DFT results

crystal; space group; functional; result
PdTeS; P3m1; r2SCAN+rVV10; "unscreened plasma energy of free electrons 4.41 eV; least unscreened plasma energy over polarisations 4.09 eV; lowest plasmon 19.77 eV; plasmonic quality −ε1/ε2 at 633 nm 0.57; sunlight absorbed by an opaque piece 30 %; daylight through a 10 nm film 16 %"
Zr4AuN2; Cmcm; DFT (r2SCAN); "unscreened plasma energy of free electrons 3.05 eV; least unscreened plasma energy over polarisations 2.46 eV; lowest plasmon 15.27 eV; plasmonic quality −ε1/ε2 at 633 nm 0.02; sunlight absorbed by an opaque piece 46 %; daylight through a 10 nm film 29 %"
ScNiPtGa; P-3m1; DFT (r2SCAN); "unscreened plasma energy of free electrons 4.44 eV; least unscreened plasma energy over polarisations 3.36 eV; lowest plasmon 13.84 eV; plasmonic quality −ε1/ε2 at 633 nm 0.25; sunlight absorbed by an opaque piece 42 %; daylight through a 10 nm film 32 %"
Sc6Bi3As2Te; C2/m; DFT (r2SCAN); "unscreened plasma energy of free electrons 2.87 eV; least unscreened plasma energy over polarisations 2.62 eV; lowest plasmon 16.14 eV; sunlight absorbed by an opaque piece 57 %; daylight through a 10 nm film 31 %; width of hyperbolic range 0.00 eV"